Computed values

V2F9 (space group P2_1/c) | r2SCAN+rVV10 | largest atomic moment: 0.73 μB | magnetisation: 0.00 T | lead of parallel spins over the best other order: -4 meV per magnetic atom
Ba5Ru9O28 (space group P1) | r2SCAN | largest atomic moment: 1.38 μB | magnetisation: 0.04 T